Calculated properties

Calculations on the recoil ejection of Br from the surface of pristine Ge(100) in the p(2×2) buckled-dimer reconstruction after an uptake of 6.3 Br atoms nm⁻² (PKA: outermost Br with 1 Br–Ge bond to the surface, E<sub>PKA</sub> = 3.941 eV, direction: outward normal, cell: 1.28 nm², temperature: 0 K, one trajectory) with r2SCAN molecular dynamics yield a height gained by the bromine atom after 17.28 fs of 0.51 angstrom, a height gained by the bromine atom after 38.39 fs of 1.04 angstrom, a height gained by the bromine atom after 64.73 fs of 1.57 angstrom, a height gained by the bromine atom after 98.61 fs of 2.08 angstrom and a height gained by the bromine atom after 134.61 fs of 2.52 angstrom.
Calculations on the recoil ejection of Br from the surface of a-InGaZnO<sub>4</sub>, initially bare, after adding HBr at 1.7 nm⁻² (outward normal impulse on the bromine atom, bound to 1 surface gallium atom and recessed 0.52 Å from the highest atom, recoil energy 4.917 eV, one trajectory in a 1.16 nm² cell at 0 K) with r2SCAN molecular dynamics (remark: a learned potential made the glass) yield a height gained by the bromine atom after 16.3 fs of 0.54 angstrom, a height gained by the bromine atom after 32.8 fs of 1.03 angstrom, a height gained by the bromine atom after 52.3 fs of 1.52 angstrom, a height gained by the bromine atom after 76.3 fs of 2.03 angstrom, a height gained by the bromine atom after 104.8 fs of 2.52 angstrom and a height gained by the bromine atom after 139.3 fs of 3.02 angstrom.